DFT results

According to LAK on r2SCAN geometries, Zn2SnO4 (P4122) with Ge on 25% of the Sn sites (3.1×10²¹ cm⁻³) (periodic array of neutral dopants, at the undoped r2SCAN lattice, no spin-orbit coupling) (remark: not checked against measurements) has a dopant-induced VB edge shift (host-core reference) of 0.033 eV, an unfolded spectral weight of the valence band maximum of 98 %, a germanium character of the valence band edge of 0.1 %, a doping-induced conduction band edge shift (aligned at the host cores) of -0.034 eV, a Bloch character retained by the conduction band edge of 99 % and a percentage contribution of germanium to the conduction band minimum (CBM) of 6.3 %.
At the r2SCAN meta-GGA level, an O atom (neighbours Ga at 1.84 Å (which has 4 O), Zn at 2.01 Å (3 O), Zn at 2.07 Å (4 O), In at 2.23 Å (6 O); 2.29 Å from the defect) at an O vacancy (charge +2; the missing O was bonded to 1 Ga and 2 Zn; nearest metals Zn at 2.0 Å, Ga at 2.4 Å, Zn at 2.7 Å, Zn at 2.8 Å and Ga at 3.3 Å) in a-In–Ga–Zn–O with cation ratio In:Ga:Zn = 2:1:3 (remark: not checked against measurements; a learned potential made the glass; includes a lasting rearrangement of the glass; without the cell's charged background, about 0.2 eV higher per unit of positive charge; with the core hole its sign may differ) shows an initial-state O 1s binding energy relative to the average for oxygen in the defect-free film of 0.40 eV and a defect-induced initial-state shift in the O 1s binding energy of the same atom of 0.77 eV.
According to GGA-PBEsol, diffusion of interstitial Ir along the Σ3(112)[1-10] symmetric tilt grain boundary of IrAl with the CsCl structure (remark: not checked against measurements) has a migration barrier in the easiest direction minus the bulk's, plus the segregation energy of -1.81 eV.
According to ωB97X-D3(BJ), the gas-phase oxidative addition TaHCp2 + GeH4 → TaH2(GeH3)Cp2 has a net charge on the Ta atom in reactant 1 by Hirshfeld partitioning of 0.24 e, a Ge–H interatomic distance for the bond undergoing reaction in the second reactant of 1.53 Å, a MBO(Ge–H) for the reacting bond in the second reactant of 0.96 and a Ge Hirshfeld charge (reactant 2) of 0.24 e.
According to r2SCAN meta-GGA, an O atom (bonded to 2 In and 1 Ga; 2.82 Å from the defect) at an O vacancy (charge 0; the missing O was bonded to 1 In and 2 Ga; nearest metals In at 1.7 Å, Ga at 1.8 Å, Ga at 2.8 Å, Ga at 3.1 Å and In at 3.3 Å) in a-In-Ga-O (cation ratio In:Ga = 1:2) (remark: such values missed their lab check; a learned potential made the glass; includes a lasting rearrangement of the glass) has a ¹⁷O quadrupolar coupling constant C_Q of 6.31 MHz and a ηQ of 0.42.
At the rev-vdW-DF2//r2SCAN+rVV10 level, the etch step (*N)(*O)2Si(NH2) + HF(g) + HF(g) → (*N)(*O)SiF(NH2) + *OH + HF(g) (HF breaking the Si-O back bond, with a second HF as the proton's relay) on amorphous Si2N2O surface bearing 1.7 NH2 groups, 3.4 OH groups and 3.4 NH groups per square nanometer (central Si with r(Si–O) = 1.63, 1.64 Å and r(Si–N) = 1.71, 1.72 Å before reaction, scissile bond 1.63 Å, A_cell = 1.18 nm²) (remark: r2SCAN+rVV10 missed its lab check on barriers; a better way to the gas may need less; a higher saddle may lie on the way; its edge-sharing tetrahedra may be unusually reactive; one patch of a glass that a learned potential made; one site of one small amorphous model; the surface is metastable, as it has a lower form) shows a largest forward energy span between any two states of the reaction profile, including desorption of 1.37 eV.
At the HSE06 ΔSCF on r2SCAN+rVV10 geometries level, an N atom (in NO; bonded to O, and to C of the surface) of reacted NO (turned into CH3NO (with CH3 from the slab, on Si)) on amorphous SiO2 with 4.1 Si-CH3 per nm² (coverage 0.69 per nm²) (remark: its lab check passed, but had no case like this; one small patch, and a learned potential made the glass; other products may be lower; less sure, as electrons probably drifted into a level that the hole pulls down; about the mean of a spin-split line) shows a N 1s core ionization energy (relative to the vacuum level of the surface with no adsorbate, calibrated using one experimental peak) of 406.19 eV.
At the optB88-vdW//rev-vdW-DF2 level, ZrI2 adsorbed on Al-terminated D023-ZrAl3(110) (remark: the same calculation in rev-vdW-DF2 missed its lab check) shows an E_form (ref. Zr(s), HI(g), H2(g)) of -4.25 eV.
According to DFT-LDA, polar orthorhombic (Pca21) HfO2 with Mg on 3.12% of the cation sites and W on 3.12% of the cation sites (stress-free, one quasi-random Hf30MgWO64 cell) (remark: not checked against measurements) has a Hill-averaged bulk modulus of 229 GPa and a shear modulus G (VRH) of 116 GPa.
At the r2SCAN meta-GGA level, cubic Ni3Si (Pm-3m) (L12-ordered, fully relaxed [111] tensile test) (remark: past the first instability in r2SCAN) shows a strain energy at 10% tensile strain of 95.0 meV per atom, a strain energy at 12.5% tensile strain of 138.9 meV per atom, a strain energy at 15% tensile strain of 187.1 meV per atom, a strain energy at 17.5% tensile strain of 237.9 meV per atom, a strain energy at 20% tensile strain of 289.7 meV per atom and a strain energy at 22.5% tensile strain of 342.0 meV per atom.
At the ωB97X-D3(BJ) level, the precursor complex in the gas-phase ligand metathesis of WH(CH3)5 with BH3 giving WH2(CH3)4 and BH2CH3 (singlet state) shows a d(B–C) for the bond formed by the reaction of 2.75 Å and a Mayer bond order (MBO) of the B–C bond created during the reaction of 0.02.
At the PBE0-D3(BJ)//ωB97X-D3(BJ) level, the gas-phase protolysis SiBr4 + CH3CH2OH → SiBr3OCH2CH3 + HBr shows a ΔHr(T = 298 K) of -29.6 kJ/mol.
At the r2SCAN on HSE06 geometries level, S on C's site next to S on C's site in 4H-SiC (P63mc) (4H polytype, charge +1, spin 1/2, on the hexagonal site of C and the quasi-cubic site of C, about Cs symmetry, nucleus: C with 4 Si at 1.84 to 1.89 Å, 1.84 Å from the atom with the most spin) shows an integrated spin magnetization in the atom's Voronoi volume of 0.031 electrons.
At the harmonic transition-state theory on RPBE//rev-vdW-DF2 level, the reaction Ti(CH3)Cl3* → TiCl3* + CH3* on Al-terminated Al3Ti(110) precovered with 3.6 CH3CH(CH2)CH3 per nm² (lateral cell area: 1.4 nm²) (remark: the barrier may be too high, as the path starts above the reactants' lowest state; the layer rearranges into a higher form than its reference, and a lower one may exist; a lower path may have been missed; DFT didn't follow the whole path; may be too fast, as any rise to the separated fragments isn't counted; the reactant is unbound in this method, so this means little) shows a log₁₀ of the forward rate constant kf (s⁻¹) at 200 °C of -15.2, a log₁₀ of the forward rate constant kf (s⁻¹) at 300 °C of -10.6 and a log₁₀ of the forward rate constant kf (s⁻¹) at 400 °C of -7.4.
According to harmonic transition-state theory on rev-vdW-DF2, the reaction Ru(Me-amd)2(CO)2* → Ru(Me-amd)(CO)2* + Me-amd* on Ru(10-15) precovered with 17.7 Si per nm² (1.69 nm² cell, Me-amd: N,N'-dimethylacetamidinate) (remark: this method missed its lab check on clean surfaces' barriers; the surface itself rearranges; the layer rearranges into a lower form than its reference; the layer is metastable; DFT didn't follow the whole path) has a base-10 logarithm of the per-site reverse rate constant in s⁻¹ at 300 °C and unit coverages of -14.1.
At the rev-vdW-DF2 level, an isolated Y adatom on θ-TaN (0001) whose next N sites are all taken by NH (remark: the same calculation in r2SCAN+rVV10 missed its lab check on barriers; it has partly or wholly broken a bond of the surface; an idealized termination) shows a ΔE_hop, easy direction of 1.393 eV.